{"compound": "Mg1 Sn1 Zn1", "space_group": "F-43m", "method": "PET-OMat-S (machine-learned potential)", "lowest optical phonon at the zone centre (negative if imaginary) [cm⁻¹]": 135.6}
{"compound": "Bi1 Li2 Sb1 Se4", "space_group": "P2/m", "method": "HSE06", "lowest optical phonon at the zone centre (negative if imaginary) [cm⁻¹]": -64.93}
{"compound": "Al5 Ni4 Ta1", "space_group": "P4/mmm", "method": "PBEsol", "lowest optical phonon at the zone centre (negative if imaginary) [cm⁻¹]": 78.11, "resistivity from phonons at 300 K (in the basal plane) [μΩ cm]": 12.07, "resistivity from phonons at 300 K (along c) [μΩ cm]": 19.07, "electron-phonon coupling constant λ": 0.278, "electrons' mean free path at 300 K [nm]": 10.39}
{"compound": "Co1 In1 Ni1 Sc1", "space_group": "F-43m", "system": "same cell size and shape as ScIrCoIn", "method": "r2SCAN", "lowest optical phonon at the zone centre (negative if imaginary) [cm⁻¹]": 147.2}
{"compound": "AgNCO", "space_group": "P21/m", "method": "LDA", "lowest optical phonon at the zone centre (negative if imaginary) [cm⁻¹]": 31.17}
{"compound": "Sb2O3", "space_group": "P21/c", "system": "-1.2% biaxial strain in the (010) plane", "method": "PET-OMat-S+D3(BJ) (machine-learned potential)", "lowest optical phonon at the zone centre (negative if imaginary) [cm⁻¹]": 26.16}
{"compound": "Cl", "space_group": "Fmmm", "system": "under an applied pressure of 2 GPa", "method": "vdW-DF3-opt2", "lowest optical phonon at the zone centre (negative if imaginary) [cm⁻¹]": -45.67}
{"compound": "Ca1 In2 O4", "space_group": "Cmcm", "system": "(100) in-plane biaxial strain of +1%", "method": "HSE06", "lowest optical phonon at the zone centre (negative if imaginary) [cm⁻¹]": 52.25}
{"compound": "Cu1 Ir1 Ni1", "space_group": "I4mm", "system": "under an applied pressure of 2.5 GPa", "method": "HSE06", "lowest optical phonon at the zone centre (negative if imaginary) [cm⁻¹]": 134.4}
{"compound": "Ga4 Mn1 Re3 Si4", "space_group": "I4mm", "system": "uniaxial [110] strain of +3%, laterally clamped", "method": "PBEsol", "lowest optical phonon at the zone centre (negative if imaginary) [cm⁻¹]": 97.92}
{"compound": "LaAu5F8", "space_group": "I-4m2", "method": "r2SCAN", "lowest optical phonon at the zone centre (negative if imaginary) [cm⁻¹]": -36.77}
{"compound": "La2AsTe", "space_group": "R-3m", "method": "LDA", "lowest optical phonon at the zone centre (negative if imaginary) [cm⁻¹]": 104.6}
{"compound": "Au2 Cu1 Sn1", "space_group": "P4/mmm", "method": "PBEsol", "lowest optical phonon at the zone centre (negative if imaginary) [cm⁻¹]": 23.24}
{"compound": "Al2S3", "space_group": "C2/m", "method": "r2SCAN", "lowest optical phonon at the zone centre (negative if imaginary) [cm⁻¹]": 83.54, "mean lattice thermal conductivity at 300 K [W/(m K)]": 2.071, "mean lattice thermal conductivity at 300 K with a single isotope of each element [W/(m K)]": 2.073}
{"compound": "Al2 Ni1", "space_group": "Cmmm", "method": "PBEsol", "lowest optical phonon at the zone centre (negative if imaginary) [cm⁻¹]": 128.1}
{"compound": "RuRh2Al4", "space_group": "Cmmm", "method": "PET-OMat-S (machine-learned potential)", "lowest optical phonon at the zone centre (negative if imaginary) [cm⁻¹]": 86.75}